Relaxed structures from a DFT study of interstitial Cl near the interface of amorphous HfO2 on amorphous InGaZn4O7

They can include metastable forms and reference structures, such as a clean host or a free molecule. Learned potentials proposed many of the starting structures, and made any amorphous part.

A periodic cell (ClGa11Hf40In11O157Zn44, net moment 1 μB), relaxed in r2SCAN:
264
Lattice="11 0 0 0 11 0 0 0 26.5684" pbc="T T T"
O 4.399 8.656 0.183
O 0.048 7.146 0.522
O 3.072 6.532 0.636
In 1.381 2.558 0.835
Zn 7.894 6.315 0.953
O 9.77 9.591 1.103
Zn 0.257 10.779 1.127
O 4.914 0.311 1.33
Zn 6.045 1.888 1.271
O 6.227 5.389 1.283
O 1.444 4.523 1.505
Zn 2.95 8.361 1.507
O 6.231 9.68 1.453
O 1.862 9.887 1.746
In 8.055 10.585 1.665
Zn 4.525 6.043 1.935
O 10.848 1.613 2.054
Zn 10.224 7.986 2.202
Zn 3.276 0.071 2.264
O 7.783 1.464 2.467
O 2.581 1.877 2.487
O 5.468 3.119 2.634
O 8.546 7.074 2.574
O 8.92 4.133 2.703
Ga 9.314 2.374 2.843
Zn 6.922 4.304 2.78
O 4.273 7.726 2.976
Zn 5.588 9.031 3.149
Zn 1.548 5.22 3.242
O 3.546 5.376 3.614
Zn 0.996 1.904 3.73
In 3.753 3.208 3.695
O 0.191 6.55 3.668
O 7.148 10 3.851
O 10.279 9.19 4.039
O 4.17 10.517 4.02
In 9.087 5.765 4.119
Zn 5.921 0.425 4.419
O 1.752 3.559 4.467
O 10.016 1.895 4.575
O 2.265 8.371 4.644
O 7.137 4.916 4.662
Ga 3.645 6.971 4.684
Ga 0.477 7.979 4.798
Zn 10.27 10.975 4.788
Zn 8.336 8.951 4.9
O 1.393 0.342 5.106
O 5.033 2.103 5.088
Ga 2.842 10.048 5.171
Zn 6.374 3.411 5.506
O 8.335 7.226 5.687
O 5.121 7.436 5.718
Zn 1.089 4.731 5.915
O 10.092 5.005 5.863
Zn 9.61 3.12 6.137
Zn 6.575 6.184 6.127
O 2.475 6.113 6.24
O 9 10.426 6.209
O 6.083 10.903 6.439
Ga 1.262 1.421 6.643
O 0.168 7.921 6.611
Zn 4.732 1.325 6.823
O 7.819 2.467 6.756
Zn 5.415 9.041 6.767
O 0.517 3.054 6.94
O 5.39 4.543 6.904
O 3.375 9.561 6.908
Ga 7.759 0.558 6.99
O 2.907 1.195 7.445
In 9.514 6.6 7.352
Zn 3.749 5.31 7.516
Zn 10.385 9.581 7.462
Zn 2.046 7.699 7.559
O 0.152 0.385 7.695
O 7.661 5.574 7.981
In 6.631 3.694 8.433
O 6.393 8.386 8.366
O 5.285 2.06 8.541
Ga 2.696 10.512 8.477
Zn 0.676 3.909 8.74
O 10.714 5.581 8.745
O 7.757 0.323 8.793
O 3.503 6.95 8.844
O 9.455 8.411 8.765
O 1.437 9.168 8.788
O 2.639 4.185 8.887
Zn 3.353 2.397 9.224
Ga 0.259 0.964 9.45
Zn 4.67 8.395 9.468
In 6.762 6.498 9.624
O 4.215 10.284 9.607
Zn 5.763 0.584 9.672
O 10.684 2.632 9.816
In 7.759 9.38 9.801
O 2.059 0.81 9.853
O 5.358 4.937 10.021
Zn 8.279 1.4 10.443
O 7.387 3.167 10.417
In 10.995 8.973 10.359
O 10.137 10.899 10.387
In 3.297 5.549 10.452
Ga 10.306 5.945 10.475
O 8.457 6.157 10.882
O 6.061 8.021 10.875
O 4.1 2.115 11.043
O 0.599 7.118 11.042
O 6.928 10.997 11.112
Zn 5.584 3.39 11.352
O 8.964 8.882 11.504
In 3.324 10.997 11.531
Zn 8.426 4.314 11.65
O 10.424 4.578 11.728
Zn 10.766 2.655 11.776
O 1.584 9.788 11.904
O 2.283 4.598 12.054
O 3.721 6.896 12.095
Zn 2.085 7.959 12.192
Zn 9.41 10.656 12.242
O 9.083 1.623 12.288
Zn 2.735 2.675 12.381
Zn 8.299 7.416 12.562
Ga 5.169 7.957 12.598
O 4.702 9.748 12.582
O 1.01 1.822 12.949
Zn 6.373 10.777 12.948
O 5.128 4.013 13.148
Zn 0.555 5.45 13.091
O 3.673 0.936 13.444
O 6.551 7.013 13.412
O 8.163 4.109 13.555
Zn 3.479 5.121 13.585
Zn 1.034 10.863 13.683
O 6.526 1.615 13.769
O 1.375 7.117 13.767
Ga 8.254 2.28 13.86
O 9.547 6.654 13.874
O 10.201 9.967 13.856
Zn 6.46 5.079 13.972
Zn 10.734 8.122 14.333
O 7.151 9.567 14.262
O 2.929 3.204 14.383
O 10.906 4.258 14.628
Zn 4.058 10.249 14.593
Hf 4.783 2.222 14.655
O 4.506 8.192 14.691
O 2.163 9.699 14.859
Hf 1.115 2.683 14.971
O 9.3 1.504 15.159
Hf 9.255 5.253 15.34
O 3.089 5.742 15.389
Hf 2.561 7.698 15.42
Hf 8.727 10.298 15.354
Hf 6.484 7.819 15.534
O 0.975 0.84 15.571
O 7.236 5.872 15.609
O 4.747 0.666 15.985
O 5.077 3.749 15.995
O 0.631 7.886 16.149
O 8.456 8.315 16.083
O 8.169 3.732 16.194
O 7.527 0.423 16.537
O 10.253 9.959 16.573
O 1.792 3.299 16.798
Hf 1.293 10.274 16.855
O 5.329 6.547 16.989
O 5.846 9.074 16.999
Hf 3.35 4.612 17.068
O 9.778 5.999 17.13
Hf 8.711 2.047 17.188
O 2.868 8.775 17.172
Hf 6.556 4.667 17.346
Hf 10.085 8.003 17.456
Hf 5.818 0.036 17.646
O 10.202 3.482 18.04
O 1.906 0.7 18.07
O 2.923 6.198 18.241
Hf 4.413 7.888 18.187
O 10.115 0.995 18.262
O 7.197 2.794 18.287
Hf 0.853 2.296 18.52
O 4.829 4.221 18.455
O 0.274 9.403 18.634
O 7.617 5.739 18.703
O 8.695 8.646 18.851
O 4.666 9.859 18.925
O 7.428 0.204 19.014
O 5.039 1.462 19.176
O 2.244 3.781 19.224
Hf 9.477 5.058 19.179
O 0.28 6.862 19.288
Hf 9.333 10.569 19.541
O 5.626 7.402 19.791
Hf 1.799 5.663 20.049
Hf 4.128 3.211 20.062
Hf 7.149 1.911 20.28
Hf 7.632 7.707 20.272
Hf 1.035 8.743 20.336
O 8.573 3.592 20.356
O 0.535 1.994 20.517
O 2.762 7.579 20.473
O 2.317 10.306 20.509
Hf 4.266 10.959 20.498
O 10.864 4.66 20.74
O 8.938 1.082 20.808
O 8.972 6.419 20.841
O 3.238 1.657 21.139
O 5.857 3.36 21.053
O 3.577 5.042 21.1
O 10.821 10.314 21.06
O 8.361 9.433 21.239
O 6.059 0.49 21.439
Hf 9.914 2.719 21.609
Hf 4.639 7.336 21.597
Hf 1.483 0.687 21.806
O 4.605 9.408 21.803
O 10.925 7.963 22.021
O 1.387 5.968 22.224
O 6.641 7.967 22.165
Hf 10.177 5.881 22.422
O 7.843 2.428 22.628
O 5.594 5.825 22.665
Hf 9.757 9.716 22.789
Hf 6.324 10.057 22.823
O 10.768 1.194 22.947
Hf 6.534 3.983 22.902
O 1.733 3.392 23.024
O 1.591 9.734 22.957
Hf 3.024 4.779 23.102
O 8.091 5.402 23.134
O 3.471 7.246 23.243
O 10.226 3.97 23.255
Hf 1.5 7.722 23.425
O 4.573 3.437 23.553
O 8.171 10.697 23.627
O 2.253 1.037 23.738
O 8.867 7.95 23.665
Hf 7.054 6.926 23.949
O 5.691 0.544 24.241
O 0.049 6.599 24.429
O 5.558 8.799 24.399
Hf 0.547 2.524 24.464
Hf 7.798 1.486 24.639
O 10.729 9.455 24.693
Hf 3.986 1.914 24.814
O 7.104 3.486 24.868
O 2.609 5.679 24.881
Hf 1.757 10.436 24.933
Zn 9.16 4.244 25.084
O 9.523 2.183 25.15
O 2.183 8.435 25.227
O 5.642 6.122 25.261
Hf 4.012 7.316 25.357
O 2.387 2.843 25.617
Hf 9.875 7.84 25.564
O 3.57 0.006 25.665
O 8.627 6.038 25.727
O 0.144 4.062 25.843
O 0.766 0.818 26.062
Hf 5.433 10.254 26.113
Zn 5.857 4.378 26.158
Cl 7.54 8.437 26.236
O 5.03 2.642 26.325
O 7.229 0.549 26.398
Hf 1.256 5.665 26.422

A periodic cell (ClGa11Hf40In11O157Zn44, net moment 1 μB), relaxed in r2SCAN:
264
Lattice="11 0 0 0 11 0 0 0 26.5684" pbc="T T T"
O 4.308 8.676 0.121
O 3.058 6.506 0.596
O 0.048 7.142 0.568
In 1.532 2.54 0.802
O 9.759 9.474 0.965
Zn 7.893 6.104 1.085
Cl 6.806 8.32 1.069
Zn 0.205 10.762 1.058
Zn 6.061 1.639 1.215
O 1.451 4.502 1.438
O 6.192 5.121 1.445
Zn 2.849 8.344 1.422
O 5.272 10.799 1.483
O 1.881 9.96 1.599
In 8.016 10.452 1.586
Zn 4.561 6.097 1.895
Zn 3.408 0.071 2.022
O 0.007 1.57 2.027
O 8.002 1.395 2.196
Zn 10.259 7.918 2.223
O 2.747 1.873 2.404
O 8.655 6.934 2.628
O 8.933 4.048 2.696
Ga 9.444 2.314 2.76
O 5.68 2.495 2.941
Zn 6.939 3.977 2.858
O 4.216 7.776 2.9
Zn 5.401 9.267 2.958
Zn 1.603 5.186 3.178
O 3.633 5.346 3.568
O 7.112 10.038 3.6
Zn 1.122 1.827 3.687
In 3.821 3.197 3.709
O 0.271 6.489 3.706
O 10.291 9.152 3.97
O 4.143 10.624 3.969
Zn 5.831 0.714 4.188
In 9.097 5.659 4.151
O 1.772 3.538 4.387
O 10.046 1.856 4.528
Ga 3.657 6.994 4.627
O 2.278 8.397 4.645
O 7.121 4.822 4.656
Zn 8.249 8.929 4.74
Zn 10.262 10.941 4.731
Ga 0.496 7.959 4.784
O 1.4 0.336 5.089
Ga 2.871 10.077 5.144
O 4.834 2.251 5.301
Zn 6.322 3.405 5.63
O 5.129 7.456 5.647
O 8.304 7.229 5.651
Zn 1.098 4.705 5.846
O 10.089 4.971 5.879
Zn 9.619 3.067 6.104
Zn 6.567 6.191 6.065
O 8.957 10.381 6.113
O 2.474 6.1 6.198
O 6.101 10.932 6.247
Ga 1.249 1.399 6.634
O 0.151 7.921 6.59
O 7.829 2.447 6.743
Zn 5.448 9.066 6.684
Ga 7.741 0.535 6.924
Zn 4.71 1.188 6.867
O 0.532 3.046 6.903
O 3.446 9.639 6.877
O 5.439 4.652 6.973
In 9.504 6.599 7.33
Zn 10.324 9.584 7.406
O 2.869 1.191 7.484
Zn 3.733 5.312 7.5
Zn 1.986 7.639 7.573
O 0.097 0.384 7.668
O 7.73 5.541 8.021
O 6.383 8.392 8.309
O 5.29 2.051 8.534
In 6.642 3.689 8.466
Ga 2.702 10.499 8.476
O 7.723 0.293 8.736
Zn 0.682 3.918 8.702
O 10.767 5.62 8.72
O 9.446 8.42 8.744
O 3.483 6.944 8.829
O 1.443 9.159 8.758
O 2.648 4.186 8.883
Zn 3.348 2.39 9.214
Ga 0.256 0.963 9.427
Zn 4.673 8.391 9.403
In 6.779 6.497 9.599
O 4.219 10.28 9.608
Zn 5.763 0.592 9.685
O 10.702 2.639 9.795
In 7.747 9.378 9.778
O 2.043 0.787 9.866
O 5.384 4.936 10.051
In 10.987 8.987 10.331
Zn 8.307 1.369 10.422
O 7.399 3.136 10.428
O 10.113 10.919 10.369
In 3.32 5.544 10.451
Ga 10.323 5.946 10.452
O 6.075 8.033 10.826
O 8.474 6.156 10.871
O 4.099 2.114 11.037
O 0.59 7.139 11.034
O 6.946 0.001 11.105
Zn 5.592 3.377 11.371
O 8.971 8.895 11.487
In 3.323 10.995 11.535
Zn 8.446 4.307 11.631
O 10.444 4.576 11.707
Zn 10.78 2.648 11.761
O 1.576 9.791 11.901
O 2.306 4.605 12.062
O 3.732 6.921 12.07
Zn 2.081 7.96 12.175
O 9.099 1.617 12.296
Zn 9.422 10.65 12.256
Zn 2.743 2.673 12.386
Zn 8.322 7.419 12.536
Ga 5.188 7.971 12.555
O 4.729 9.759 12.573
O 1.018 1.821 12.953
Zn 6.395 10.793 12.953
Zn 0.572 5.446 13.076
O 5.135 4.02 13.165
O 3.698 0.944 13.449
O 6.568 7.047 13.388
O 8.168 4.113 13.538
Zn 3.476 5.11 13.615
Zn 1.037 10.869 13.69
O 6.535 1.628 13.779
O 1.393 7.112 13.759
Ga 8.268 2.281 13.863
Zn 6.471 5.113 13.942
O 9.556 6.667 13.857
O 10.207 9.969 13.885
Zn 10.75 8.117 14.337
O 7.17 9.599 14.293
O 2.932 3.203 14.386
O 10.914 4.255 14.611
Zn 4.074 10.262 14.591
Hf 4.793 2.242 14.674
O 4.528 8.21 14.698
O 2.178 9.712 14.85
Hf 1.119 2.682 14.981
O 9.313 1.525 15.179
Hf 9.251 5.25 15.299
O 3.094 5.749 15.419
Hf 2.586 7.71 15.403
Hf 8.756 10.304 15.402
Hf 6.506 7.853 15.533
O 0.98 0.841 15.59
O 7.231 5.895 15.585
O 4.755 0.68 16
O 5.065 3.759 16.03
O 0.65 7.908 16.142
O 8.466 8.334 16.119
O 8.156 3.747 16.188
O 7.542 0.442 16.57
O 10.267 9.964 16.654
O 1.798 3.303 16.806
Hf 1.317 10.255 16.863
O 5.351 6.571 17.005
O 5.872 9.092 17.032
Hf 3.344 4.638 17.114
O 9.767 5.995 17.068
O 2.916 8.777 17.147
Hf 8.718 2.082 17.204
Hf 6.57 4.714 17.347
Hf 10.128 7.97 17.489
Hf 5.819 0.058 17.661
O 1.9 0.686 18.098
O 10.204 3.494 18.06
Hf 4.439 7.909 18.199
O 10.109 1.004 18.296
O 7.218 2.844 18.31
O 2.933 6.233 18.299
Hf 0.86 2.296 18.526
O 4.851 4.277 18.479
O 0.44 9.278 18.63
O 7.65 5.796 18.7
O 8.775 8.654 18.931
O 4.65 9.895 18.948
O 7.412 0.246 19.045
O 5.062 1.502 19.201
O 2.252 3.812 19.216
Hf 9.524 5.11 19.174
O 0.151 6.682 19.192
Hf 9.284 10.616 19.575
O 5.604 7.403 19.839
Hf 4.145 3.257 20.071
Hf 1.744 5.672 20.08
Hf 7.156 1.988 20.298
Hf 7.626 7.704 20.3
O 8.575 3.636 20.4
Hf 1.086 8.854 20.42
Hf 4.311 0.003 20.539
O 0.536 2.022 20.523
O 2.681 7.559 20.575
O 2.352 10.378 20.634
O 8.927 1.14 20.84
O 10.85 4.661 20.788
O 8.922 6.403 20.904
O 10.786 10.357 21.039
O 3.275 1.72 21.137
O 5.861 3.426 21.094
O 3.514 4.995 21.182
O 8.262 9.5 21.3
O 6.105 0.52 21.456
Hf 9.928 2.776 21.609
Hf 4.652 7.317 21.681
O 4.699 9.41 21.784
Hf 1.521 0.812 21.868
O 10.927 7.932 21.988
O 6.678 7.895 22.213
O 1.343 5.892 22.311
Hf 10.091 5.923 22.507
O 7.815 2.473 22.689
Hf 6.49 9.999 22.69
O 5.514 5.847 22.819
Hf 9.882 9.783 22.848
O 1.617 3.149 22.924
O 10.773 1.153 23.014
Hf 6.491 4.046 22.966
O 1.377 9.733 22.977
Hf 2.864 4.603 23.109
O 10.181 3.98 23.297
O 8.068 5.441 23.28
O 3.441 7.405 23.267
Hf 1.461 7.677 23.447
O 4.534 3.41 23.579
O 8.968 7.955 23.63
O 8.238 10.755 23.597
O 2.5 0.86 23.701
O 5.679 0.506 24.226
Hf 7.09 7.031 24.172
O 5.567 8.727 24.406
Hf 0.403 2.535 24.536
O 0.008 6.643 24.504
Hf 7.757 1.474 24.602
Hf 4.014 1.865 24.823
O 2.56 5.688 24.806
O 10.703 9.558 24.79
O 7.022 3.47 24.927
Hf 1.763 10.421 24.947
Zn 9.059 4.316 25.101
O 9.438 2.197 25.22
O 2.133 8.439 25.243
Hf 3.993 7.285 25.327
O 2.358 2.882 25.484
O 5.662 6.142 25.451
O 7.854 8.61 25.464
Hf 9.803 7.978 25.678
O 3.587 0.047 25.824
O 0.063 4.108 25.827
O 8.541 6.124 25.833
O 0.772 0.873 26.008
Hf 5.437 10.172 25.956
Zn 5.801 4.316 26.229
O 7.184 0.361 26.35
Hf 1.204 5.69 26.379
O 4.965 2.556 26.461

A periodic cell (ClGa11Hf40In11O157Zn44, charge +1), relaxed in r2SCAN:
264
Lattice="11 0 0 0 11 0 0 0 26.5684" pbc="T T T"
O 4.234 8.745 0.231
O 0.042 7.147 0.569
O 3.019 6.515 0.66
Cl 6.858 8.447 0.834
In 1.466 2.48 0.876
O 9.731 9.488 0.923
Zn 7.885 6.258 1.06
Zn 0.204 10.746 1.098
Zn 5.942 1.711 1.332
O 6.22 5.298 1.341
O 1.368 4.457 1.483
Zn 2.81 8.317 1.55
O 5.228 10.863 1.528
In 8.014 10.529 1.568
O 1.83 9.926 1.719
Zn 4.532 6.048 1.93
O 10.901 1.539 2.064
Zn 3.359 0.031 2.154
Zn 10.248 7.943 2.231
O 7.851 1.416 2.332
O 2.672 1.821 2.475
O 8.616 7 2.649
O 5.479 2.99 2.655
O 8.93 4.072 2.689
Ga 9.355 2.32 2.817
Zn 6.933 4.175 2.803
Zn 5.419 9.202 2.841
O 4.251 7.736 2.932
Zn 1.575 5.159 3.221
O 3.565 5.349 3.594
O 7.108 9.948 3.574
Zn 1.048 1.819 3.732
In 3.785 3.176 3.744
O 0.229 6.47 3.697
O 10.289 9.136 3.96
O 4.13 10.517 4.012
In 9.113 5.67 4.151
Zn 5.902 0.36 4.382
O 1.773 3.5 4.447
O 10.018 1.845 4.556
O 2.259 8.34 4.612
O 7.15 4.836 4.663
Ga 3.654 6.957 4.658
Zn 8.277 8.866 4.715
Ga 0.477 7.928 4.79
Zn 10.262 10.918 4.756
O 1.369 0.286 5.103
O 5.048 2.054 5.105
Ga 2.83 10.01 5.168
Zn 6.4 3.345 5.546
O 8.325 7.201 5.655
O 5.113 7.372 5.715
Zn 1.097 4.688 5.902
O 10.095 4.951 5.891
Zn 9.621 3.055 6.144
Zn 6.578 6.133 6.105
O 8.949 10.342 6.108
O 2.466 6.081 6.225
O 6.097 10.831 6.361
Ga 1.245 1.366 6.643
O 0.153 7.905 6.594
Zn 5.414 8.976 6.748
Zn 4.736 1.244 6.818
O 7.831 2.401 6.75
O 0.53 3.012 6.929
O 5.388 4.5 6.902
O 3.378 9.513 6.896
Ga 7.761 0.491 6.957
In 9.499 6.579 7.341
O 2.899 1.135 7.422
Zn 10.328 9.553 7.42
Zn 3.748 5.287 7.5
Zn 2.033 7.662 7.556
O 0.086 0.358 7.673
O 7.659 5.537 7.969
In 6.615 3.66 8.443
O 6.386 8.35 8.354
O 5.278 2.01 8.525
Ga 2.702 10.47 8.473
Zn 0.676 3.894 8.726
O 10.724 5.575 8.736
O 7.749 0.268 8.762
O 3.5 6.92 8.836
O 9.445 8.389 8.754
O 1.435 9.14 8.778
O 2.641 4.158 8.88
Zn 3.347 2.366 9.208
Ga 0.25 0.941 9.43
Zn 4.668 8.365 9.454
In 6.763 6.471 9.608
O 4.215 10.254 9.606
Zn 5.766 0.551 9.668
O 2.052 0.784 9.83
O 10.686 2.612 9.802
In 7.752 9.347 9.8
O 5.363 4.909 10.023
In 10.99 8.957 10.342
Zn 8.292 1.365 10.423
O 7.386 3.13 10.413
In 3.301 5.526 10.447
O 10.129 10.886 10.38
Ga 10.311 5.929 10.467
O 8.458 6.138 10.872
O 6.069 8.002 10.861
O 4.092 2.099 11.036
O 0.59 7.11 11.054
O 6.937 10.98 11.104
Zn 5.584 3.365 11.361
O 8.97 8.87 11.502
In 3.324 10.987 11.527
Zn 8.431 4.29 11.634
O 10.429 4.563 11.723
Zn 10.771 2.639 11.761
O 1.586 9.782 11.908
O 2.287 4.595 12.057
O 3.726 6.889 12.092
Zn 2.084 7.95 12.193
Zn 9.422 10.641 12.243
O 9.088 1.61 12.283
Zn 2.736 2.672 12.379
Zn 8.306 7.399 12.55
Ga 5.176 7.954 12.576
O 4.71 9.743 12.581
Zn 6.38 10.776 12.944
O 1.012 1.817 12.952
Zn 0.563 5.45 13.081
O 5.134 4.011 13.154
O 3.681 0.936 13.445
O 6.555 7.029 13.413
O 8.17 4.113 13.547
Zn 3.481 5.126 13.588
Zn 1.045 10.861 13.684
O 6.53 1.616 13.764
Ga 8.258 2.281 13.845
O 1.386 7.116 13.783
O 9.55 6.665 13.877
O 10.208 9.97 13.872
Zn 6.472 5.093 13.955
Zn 10.748 8.124 14.331
O 7.149 9.583 14.283
O 2.929 3.208 14.384
O 10.911 4.265 14.631
Zn 4.071 10.255 14.592
Hf 4.786 2.228 14.651
O 4.512 8.202 14.712
O 2.178 9.712 14.872
Hf 1.113 2.683 14.962
O 9.3 1.518 15.158
Hf 9.263 5.264 15.335
O 3.101 5.751 15.402
Hf 2.578 7.71 15.433
Hf 8.733 10.317 15.359
Hf 6.486 7.837 15.539
O 0.973 0.846 15.585
O 7.239 5.888 15.602
O 4.752 0.678 15.994
O 5.066 3.75 16.008
O 8.459 8.338 16.106
O 8.173 3.751 16.195
O 0.638 7.944 16.163
O 7.533 0.442 16.549
O 10.236 10.002 16.62
O 1.793 3.301 16.799
Hf 1.299 10.275 16.858
O 5.349 6.569 17.017
O 5.856 9.092 17.021
Hf 3.356 4.607 17.063
O 9.803 6.027 17.123
Hf 8.716 2.07 17.182
O 2.896 8.777 17.191
Hf 6.561 4.686 17.339
Hf 10.077 8.034 17.456
Hf 5.823 0.055 17.646
O 10.209 3.512 18.044
O 1.901 0.704 18.088
Hf 4.44 7.911 18.217
O 10.113 1.036 18.291
O 7.202 2.804 18.288
O 2.93 6.205 18.254
Hf 0.865 2.314 18.513
O 4.837 4.248 18.466
O 0.308 9.395 18.641
O 7.639 5.718 18.683
O 8.718 8.656 18.907
O 7.431 0.23 19.028
O 4.684 9.886 18.954
O 5.061 1.495 19.209
O 2.26 3.796 19.22
Hf 9.493 5.095 19.154
O 0.268 6.868 19.337
Hf 9.322 10.601 19.53
O 5.66 7.459 19.863
Hf 1.835 5.696 20.018
Hf 4.141 3.248 20.068
Hf 7.148 1.957 20.275
O 8.578 3.612 20.362
Hf 7.657 7.782 20.373
Hf 1.03 8.767 20.36
O 0.555 2.032 20.533
O 2.777 7.609 20.477
O 2.352 10.321 20.55
Hf 4.298 10.987 20.522
O 10.871 4.659 20.74
O 8.927 1.101 20.843
O 8.945 6.414 20.873
O 10.854 10.393 20.999
O 5.862 3.412 21.081
O 3.553 5.05 21.134
O 3.27 1.69 21.159
O 8.377 9.504 21.301
O 6.105 0.503 21.448
Hf 9.912 2.737 21.582
Hf 4.637 7.415 21.662
Hf 1.529 0.735 21.791
O 4.631 9.463 21.871
O 10.826 8.037 22.071
O 1.35 6.027 22.234
O 6.656 8.018 22.282
Hf 10.215 5.859 22.369
O 7.82 2.512 22.675
O 5.563 5.893 22.744
Hf 9.88 10.014 22.792
Hf 6.407 10.098 22.819
Hf 6.525 4.067 22.919
O 10.777 1.147 22.969
O 1.489 9.787 22.956
O 1.717 3.413 23.062
Hf 2.99 4.828 23.12
O 10.194 3.967 23.233
O 8.107 5.519 23.25
O 3.409 7.294 23.265
Hf 1.412 7.762 23.464
O 8.21 10.912 23.529
O 4.58 3.511 23.609
O 2.315 1.036 23.734
O 8.824 8.222 23.766
Hf 6.968 6.971 24.132
O 5.614 0.526 24.22
Hf 0.469 2.581 24.503
O 10.94 6.705 24.456
O 5.469 8.772 24.526
Hf 7.752 1.554 24.659
O 10.727 9.577 24.725
Hf 3.936 1.967 24.802
O 7.124 3.596 24.92
O 2.505 5.747 24.879
O 7.994 8.724 24.896
Hf 1.723 10.492 24.939
Zn 9.072 4.417 25.02
O 9.485 2.157 25.154
O 2.134 8.507 25.235
O 5.561 6.138 25.372
Hf 3.922 7.358 25.411
O 2.341 2.934 25.622
Hf 9.845 8.002 25.695
O 3.513 0.13 25.803
O 10.987 4.155 25.769
O 8.491 6.306 25.783
Hf 5.33 10.264 26.017
O 0.741 0.884 26.058
Zn 5.822 4.334 26.229
O 7.173 0.366 26.332
O 5.063 2.533 26.344
Hf 1.183 5.643 26.436
